Relaxed structures from a DFT study of Bi on Si's site next to Pt on Si's site in Si (Fd-3m)

They can include metastable forms and reference structures, such as a clean host or a free molecule. Learned potentials proposed many of the starting structures, and made any amorphous part.

A periodic cell (BiPtSi214, charge -1), relaxed in HSE06:
216
Lattice="16.3327 0 0 0 0 16.3327 0 -16.3327 0" pbc="T T T"
Si 11.574 -15.651 0.683
Si 0.673 -15.648 0.689
Si 6.129 -15.647 0.679
Si 3.398 -12.928 0.678
Si 8.862 -12.932 0.677
Si 14.29 -12.934 0.683
Si 0.68 -10.206 0.684
Si 6.127 -10.208 0.68
Si 11.572 -10.223 0.677
Si 3.403 -7.483 0.684
Si 8.847 -7.488 0.68
Si 14.286 -7.49 0.679
Si 0.674 -4.752 0.698
Si 6.122 -4.764 0.684
Si 11.567 -4.759 0.678
Si 3.391 -2.035 0.698
Si 8.846 -2.04 0.684
Si 14.287 -2.034 0.689
Si 4.757 -14.289 2.039
Si 10.216 -14.289 2.048
Si 2.039 -11.572 2.044
Si 7.493 -11.571 2.033
Si 12.928 -11.577 2.048
Si 10.21 -8.853 2.033
Si 4.764 -8.846 2.042
Si 15.651 -8.836 2.028
Si 2.041 -6.118 2.044
Si 7.485 -6.125 2.042
Si 12.928 -6.118 2.039
Si 4.757 -3.402 2.043
Si 10.211 -3.4 2.044
Si 7.475 -0.679 2.028
Si 15.645 -14.291 2.057
Si 15.647 -3.386 2.063
Si 2.025 -0.675 2.063
Si 12.93 -0.674 2.057
Si 8.821 -15.65 3.375
Si 3.391 -15.64 3.413
Si 14.283 -15.644 3.431
Si 0.675 -12.923 3.412
Si 6.122 -12.926 3.391
Si 11.585 -12.945 3.429
Si 3.399 -10.206 3.401
Si 8.851 -10.211 3.397
Si 14.289 -10.182 3.375
Si 0.678 -7.484 3.393
Si 6.123 -7.484 3.404
Si 11.565 -7.483 3.391
Si 3.396 -4.756 3.407
Si 8.845 -4.76 3.401
Si 14.279 -4.751 3.413
Si 0.654 -2.015 3.446
Si 6.123 -2.039 3.393
Si 11.562 -2.036 3.412
Si 15.641 -11.527 4.73
Si 10.166 -0.669 4.73
Si 2.02 -14.29 4.791
Si 7.477 -14.287 4.751
Si 12.937 -14.298 4.82
Si 4.765 -11.567 4.755
Si 10.209 -11.57 4.763
Si 2.04 -8.838 4.759
Si 7.488 -8.849 4.758
Si 12.926 -8.838 4.751
Si 4.759 -6.119 4.762
Si 10.207 -6.126 4.755
Si 15.647 -6.13 4.75
Si 2.033 -3.394 4.77
Si 7.478 -3.401 4.759
Si 12.929 -3.381 4.791
Si 4.769 -0.675 4.75
Si 15.625 -0.653 4.831
Si 11.511 -15.679 6.115
Si 6.125 -15.65 6.12
Si 3.408 -12.922 6.123
Si 8.833 -12.927 6.115
Si 14.318 -12.872 6.115
Si 0.683 -10.199 6.116
Si 6.122 -10.204 6.119
Si 11.566 -10.194 6.115
Si 3.4 -7.479 6.122
Si 8.843 -7.483 6.119
Si 14.289 -7.485 6.12
Si 0.669 -4.775 6.112
Si 6.119 -4.761 6.122
Si 11.561 -4.769 6.123
Si 3.414 -2.03 6.112
Si 8.838 -2.044 6.116
Si 0.632 -15.599 6.202
Si 14.238 -1.993 6.202
Si 4.766 -14.288 7.485
Si 10.189 -14.285 7.469
Si 15.699 -14.07 7.547
Si 7.48 -11.565 7.478
Si 2.105 -11.504 7.478
Si 12.924 -11.55 7.469
Si 4.779 -8.826 7.479
Si 10.204 -8.841 7.478
Si 15.653 -8.844 7.482
Si 2.039 -6.122 7.486
Si 7.466 -6.14 7.479
Si 12.927 -6.127 7.485
Si 10.143 -3.465 7.478
Si 4.762 -3.4 7.486
Si 15.64 -3.42 7.47
Si 2.059 -0.669 7.47
Si 7.483 -0.681 7.482
Si 12.709 -0.727 7.548
Pt 14.123 -15.483 8.434
Si 8.844 -15.653 8.841
Si 6.129 -12.929 8.846
Si 11.533 -12.894 8.815
Si 3.442 -10.169 8.849
Si 8.837 -10.198 8.837
Si 14.292 -10.205 8.841
Si 0.682 -7.488 8.847
Si 6.138 -7.499 8.846
Si 11.568 -7.49 8.846
Si 3.447 -4.808 8.849
Si 8.808 -4.802 8.849
Si 0.849 -2.21 8.759
Si 6.127 -2.043 8.847
Si 3.412 -15.652 8.854
Si 0.782 -12.824 8.859
Si 14.291 -4.773 8.854
Si 11.463 -2.142 8.859
Si 12.94 -14.302 10.002
Bi 15.596 -0.624 10.094
Si 2.089 -14.25 10.212
Si 7.489 -14.293 10.207
Si 4.784 -11.553 10.208
Si 10.19 -11.551 10.193
Si 15.67 -11.55 10.207
Si 7.491 -8.852 10.206
Si 2.048 -8.841 10.211
Si 12.933 -8.85 10.207
Si 4.792 -6.153 10.213
Si 10.192 -6.145 10.208
Si 15.652 -6.135 10.212
Si 2.114 -3.475 10.229
Si 7.48 -3.409 10.211
Si 12.889 -3.449 10.212
Si 4.774 -0.68 10.212
Si 10.189 -0.698 10.207
Si 11.619 -15.649 11.473
Si 14.287 -12.98 11.473
Si 6.13 -15.651 11.576
Si 3.437 -12.907 11.58
Si 8.859 -12.934 11.56
Si 0.683 -10.195 11.578
Si 6.141 -10.208 11.573
Si 11.573 -10.22 11.56
Si 3.409 -7.489 11.576
Si 8.847 -7.502 11.573
Si 14.29 -7.491 11.576
Si 0.685 -4.782 11.575
Si 6.128 -4.77 11.576
Si 11.546 -4.798 11.58
Si 3.421 -2.046 11.575
Si 8.834 -2.044 11.578
Si 0.819 -15.565 11.684
Si 14.204 -2.18 11.684
Si 4.776 -14.289 12.942
Si 10.244 -14.312 12.885
Si 15.647 -14.266 12.925
Si 2.044 -11.565 12.933
Si 7.498 -11.577 12.929
Si 12.951 -11.605 12.884
Si 4.77 -8.853 12.932
Si 10.217 -8.859 12.929
Si 15.655 -8.843 12.942
Si 2.046 -6.132 12.942
Si 7.492 -6.131 12.932
Si 12.929 -6.137 12.942
Si 4.771 -3.407 12.942
Si 10.204 -3.405 12.933
Si 7.482 -0.683 12.942
Si 12.906 -0.675 12.925
Si 15.66 -3.453 12.975
Si 2.092 -0.688 12.975
Si 3.431 -15.653 14.323
Si 8.867 -15.65 14.274
Si 14.295 -15.656 14.275
Si 0.673 -12.919 14.297
Si 6.138 -12.93 14.297
Si 11.582 -12.943 14.264
Si 3.407 -10.209 14.295
Si 8.854 -10.215 14.29
Si 14.289 -10.228 14.274
Si 0.681 -7.485 14.307
Si 6.127 -7.488 14.293
Si 11.569 -7.499 14.297
Si 3.4 -4.761 14.301
Si 8.848 -4.768 14.295
Si 14.292 -4.792 14.323
Si 0.678 -2.039 14.299
Si 6.125 -2.042 14.307
Si 11.558 -2.034 14.297
Si 7.504 -14.294 15.647
Si 12.935 -14.296 15.644
Si 10.221 -11.582 15.635
Si 7.49 -8.851 15.65
Si 12.933 -8.864 15.647
Si 2.035 -14.292 15.653
Si 4.768 -11.572 15.653
Si 15.65 -11.564 15.66
Si 2.046 -8.85 15.658
Si 4.765 -6.126 15.655
Si 10.211 -6.129 15.653
Si 15.654 -6.133 15.678
Si 2.038 -3.399 15.662
Si 7.489 -3.407 15.658
Si 12.931 -3.396 15.653
Si 4.772 -0.682 15.678
Si 10.204 -0.678 15.66
Si 15.648 -0.676 15.655
